First-principles data

CaBePH (space group P4/nmm)
functional: r²SCAN
electron band mass: 0.43 m_0

TlAlO2 (space group R32)
functional: r²SCAN
electron band mass: 0.62 m_0

CsGeIBr2 (space group P2_12_12_1)
functional: r2SCAN+rVV10
electron band mass: 0.74 m_0

ZnGaSnP3 (space group Cm)
functional: r²SCAN
electron band mass: 0.24 m_0

mercury(II) metavanadate (HgV2O6) (space group C2/m)
functional: r²SCAN
electron band mass: 5.68 m_0

CuSe2Cl (space group P2_1/c)
functional: r2SCAN+D4
electron band mass: 1.01 m_0

PtGeS (space group P2_13)
functional: r²SCAN
electron band mass: 1.85 m_0

InGaN2 (space group P3m1)
functional: r²SCAN
electron band mass: 0.10 m_0

CaLuON (space group P4/mmm)
functional: r²SCAN
electron band mass: 0.26 m_0

indium monochloride (InCl) (space group Cmcm)
functional: r²SCAN
electron band mass: 0.29 m_0

thallium antimony disulfide (TlSbS2) (space group R3)
functional: r²SCAN
electron band mass: 0.68 m_0

ZrIBr (space group Pnma)
functional: r2SCAN+rVV10
electron band mass: 1.14 m_0